formula & case & functional & remark & isotropic ¹⁴N hyperfine coupling a [MHz] & axial ¹⁴N hyperfine coupling b (A∥ = a + 2b) [MHz] \\
\hline
AlN & magnesium–hydrogen complex (Mg$_{\mathrm{Al}}$–H$_{\mathrm{i}}$), charge -1, spin 1/2, about Cs symmetry, nucleus: N with 4 Al at 1.89 to 1.92 Å, 2.32 Å from the atom with the most spin & r2SCAN on HSE06 geometries & this charge is never the stable one; in a test radical the isotropic part was over 25% off the all-electron value & 10.0 & 3.06 \\